Simulation summary

| formula | system | method | result |
|---|---|---|---|
| antipolar orthorhombic (Pbca) ZrO2 with Al on 12.5% of the cation sites and compensating vacancies on 3.12% of the O sites | stress-free, one quasi-random Zr28Al4O62 cell | r²SCAN+rVV10 | unit-cell volume per cation site 32.87 Å3 |
| orthorhombic antipolar Hf0.5Zr0.5O2 (space group No. 61, Pbca) containing aluminum on 12.5% and niobium on 12.5% of its cation sites | fully relaxed Hf12Zr12Al4Nb4O64 supercell, one special quasi-random structure | r²SCAN+rVV10 | unit-cell volume per cation site 32.13 Å3 |
| wurtzite-structure AlN with an overall cation-site Y fraction of 25% and the dopants placed only in every other basal plane | unstrained Al36Y12N48 supercell | r²SCAN+rVV10 | unit-cell volume per cation site 24.17 Å3; ratio of lattice constants c/a 1.582; mean wurtzite internal parameter u 0.3844 |
| Ta-doped polar orthorhombic (Pca2_1) ZrO2 with Ta on 12.5% of the cation sites and compensating vacancies on 3.12% of the cation sites | fully relaxed, one Zr27Ta4O64 SQS, uniform shift-across (SA) switching path through Pbcm, O passing through the cation planes | r²SCAN+rVV10 | transition-state volume per cation 32.78 Å3; calculated energy gap (at the transition state) 3.74 eV |